Task: estimate the transition-state theory on r2SCAN+rVV10 result for the reaction O-WCl4* + Si2H6 → O-WHCl3* + SiH2(SiH3)Cl (ligand swap with a co-reactant; following O-H* + WCl5 → O-WCl4* + HCl; the grafted W is bonded to one O and one OH of the surface) on α-cristobalite SiO2(101) with 4.9 single Si-OH groups per nm² (1.63 nm² supercell) (remark: not checked against measurements; the reference surface relaxed to a lower form).
Answer: decadic logarithm of the rate per available site in 1/s, from the gas phase over the barrier, at 1 Torr and 100 °C -6.0, decadic logarithm of the rate per available site in 1/s, from the gas phase over the barrier, at 1 Torr and 200 °C -4.2, decadic logarithm of the rate per available site in 1/s, from the gas phase over the barrier, at 1 Torr and 300 °C -2.9, decadic logarithm of the rate per available site in 1/s, from the gas phase over the barrier, at 1 Torr and 400 °C -2.1, log10 of the rate constant in s⁻¹ from the adsorbed state at 100 °C 0.3 and log10 of the rate constant in s⁻¹ from the adsorbed state at 200 °C 2.9

Task: estimate the transition-state theory on HSE06-D3(BJ)//r2SCAN+rVV10 result for the etch step F2(g) → F (on its neighbour Si) + F (on the site's own Si), with the surface's Si-Si and Si-Si (the named bond) parted, and Si-Cl formed (the first reaction of F2 near the Si-Si back bond of (*Si)2SiCl2; once the site has reacted with 1 Cl2) on (111) surface of silicon with one Cl atop every top-layer Si atom (1.15 nm² supercell) (remark: r2SCAN+rVV10 missed its lab check on barriers; a structure isn't fully relaxed; an adsorbed atom starts beneath the surface; another bond may react more easily; includes the strain of a crowded layer).
Answer: log10 of the rate in s⁻¹ at which a free site reacts over the barrier with the gas at 1 Torr, 25 °C -9.5, log10 of the rate in s⁻¹ at which a free site reacts over the barrier with the gas at 1 Torr, 250 °C -3.9 and log10 of the rate in s⁻¹ at which a free site reacts over the barrier with the gas at 1 Torr, 600 °C -0.7

Task: estimate the transition-state theory on rev-vdW-DF2//r2SCAN+rVV10 result for the etch step (*Ge)SiF3 + HF(g) → *GeH + SiF4(g) (HF breaking the last Si-Ge back bond) on Ge(111), with one H on each top Ge atom (1.25 nm² cell) (remark: r2SCAN+rVV10 missed its lab check on barriers).
Answer: log base 10 of the number of barrier crossings per second per open site from the gas at 25 °C and 1 Torr -16.2, log base 10 of the number of barrier crossings per second per open site from the gas at 250 °C and 1 Torr -8.2, log base 10 of the number of barrier crossings per second per open site from the gas at 600 °C and 1 Torr -3.8, log10 of the rate constant in s⁻¹ for reaction from the adsorbed state at 25 °C -9.7 and log10 of the rate constant in s⁻¹ for reaction from the adsorbed state at 250 °C -0.7

Task: estimate the transition-state theory on RPBE//r2SCAN+rVV10 result for the reaction H2O(g) → OH* + H* (dissociative adsorption; OH goes to the Ga atom and H to the As atom) at two bonded surface atoms (bare Ga and bare As) on clean GaAs(110) surface (1.35 nm² supercell) (remark: r2SCAN+rVV10 missed its lab check on barriers).
Answer: decadic logarithm of the rate per available site in 1/s, from the gas phase over the barrier, at 1 Torr and 400 °C -4.5, decadic logarithm of the rate per available site in 1/s, from the gas phase over the barrier, at 1 Torr and 550 °C -3.2, decadic logarithm of the rate per available site in 1/s, from the gas phase over the barrier, at 1 Torr and 700 °C -2.2, log10 of the rate constant in s⁻¹ from the adsorbed state at 400 °C 3.5, log10 of the rate constant in s⁻¹ from the adsorbed state at 550 °C 5.2 and log10 of the rate constant in s⁻¹ from the adsorbed state at 700 °C 6.5

Q: What does transition-state theory on rev-vdW-DF2//r2SCAN+rVV10 give for the etch step (*N)2(*NH)SiF + COF2(g) → (*N)2SiF2 + *NH(COF) (COF2 breaking the Si-N back bond (to *NH)) on (0001)-oriented β-Si3N4 capped with F and NH at respective areal densities of 6.0 and 6.0 per nm² (cell area 1.50 nm²) (remark: r2SCAN+rVV10 missed its lab check on barriers)?
A: The log base 10 of the number of barrier crossings per second per open site from the gas at 25 °C and 1 Torr is -38.2, the log base 10 of the number of barrier crossings per second per open site from the gas at 250 °C and 1 Torr is -21.9, the log base 10 of the number of barrier crossings per second per open site from the gas at 600 °C and 1 Torr is -13.1, the log10 of the rate constant in s⁻¹ for reaction from the adsorbed state at 25 °C is -31.6, the log10 of the rate constant in s⁻¹ for reaction from the adsorbed state at 250 °C is -13.7 and the log10 of the rate constant in s⁻¹ for reaction from the adsorbed state at 600 °C is -4.2.

Task: estimate the transition-state theory on HSE06-D3(BJ)//r2SCAN+rVV10 result for the reaction CH4(g) → CH3* + H* (dissociative adsorption; CH3 goes to the In rest atom and H to the In adatom) at an adatom and the nearest rest atom (bare In and bare In) on clean InN(0001) surface with indium adatoms in a (2×2) arrangement (1.30 nm² supercell) (remark: r2SCAN+rVV10 missed its lab check on barriers; the path was followed in a higher electronic state).
Answer: decadic logarithm of the rate per available site in 1/s, from the gas phase over the barrier, at 1 Torr and 400 °C -7.0, decadic logarithm of the rate per available site in 1/s, from the gas phase over the barrier, at 1 Torr and 550 °C -5.1 and decadic logarithm of the rate per available site in 1/s, from the gas phase over the barrier, at 1 Torr and 700 °C -3.7